[PW91] InScSe3 (space group P6_3/mmc): shear modulus (Hill average) = 13.57 GPa, Young's modulus (Hill average) = 37.63 GPa, elastic constant C11 = 75.57 GPa, elastic constant C12 = 66.94 GPa, elastic constant C13 = 26.12 GPa, elastic constant C33 = 107.5 GPa
[MACE-MPA-0 (machine-learned potential)] La2GaScO6 (space group P4/mmm), at a pressure of 20 GPa: volume = 11.6 Å³/atom
[PBEsol] CaPbF4 (space group R-3m): mean electron mass = 0.59 m_e
[MACE-MPA-0 (machine-learned potential)] niobium disulfide (NbS2) (space group I4_1/a) (remark: doubtful: it relaxed to a cell whose proportions differ from the given one's by over 8%): energy of formation = -0.86 eV/atom; vs lab value: NbS2 (phase not stated): formation enthalpy -356 kJ/mol (298.15 K)
[PBE+SOC] Cs2AgYBr6 (space group Fm-3m): volume = 36.9 Å³/atom
[PBE] PbSnBi2 (space group P3m1), -0.75% equibiaxial strain in (0001): strain normal to the (0001) plane = 0.629 %
[LDA] ordered Ga0.5Al0.5P0.5As0.5 (space group P3m1), -1% equibiaxial strain in (0001): mean electron mass = 0.31 m_e
[MACE-MPA-0 (machine-learned potential)] ZnSiSb2 (space group R3m): volume = 28.7 Å³/atom
[PBE] silver aluminate (AgAlO2) (space group R3m): theoretical smallest direct gap = 1.615 eV
[PET-OMat-S (machine-learned potential)] CdNiSeTe (space group Cm): elastic Debye temperature = 131.7 K
[SevenNet-l3i5 (machine-learned potential)] Al3InP4 (space group P-43m), +0.5% biaxial strain in the (001) plane (remark: without LO-TO splitting): top optical phonon = 390 cm-1
[r2SCAN+D3(BJ)-ATM] La2TiGaO6 (space group P4/mmm), at a pressure of 20 GPa: largest spin moment on one atom = 0.345 μB
[PBEsol] Zr3NbN4 (space group Cmmm): density of states within about 0.2 eV of the Fermi level = 0.374 states/eV per atom
[rev-vdW-DF2] iron oxychloride (FeOCl) (space group P2/c): lattice constant a = 3.351 Å, lattice constant b = 7.799 Å, lattice constant c = 4.913 Å, density = 3.729 g/cm³, mean distance to the nearest neighbour = 2.054 Å, β of the conventional cell = 131.9 °; vs lab value: FeOCl (Pmmn): density 3.606 g/cm³ (single crystal, X-ray density)
[WC] ordered Ga0.5In0.5N (space group R-3m), with the lattice vectors of ScInN2 (remark: doubtful): density of states within about 0.2 eV of the Fermi level = 0.053 states/eV per atom
[PBE] In2PO5 (space group P-1) (remark: doubtful): hole mass (harmonic mean over directions) = 2.117 m_e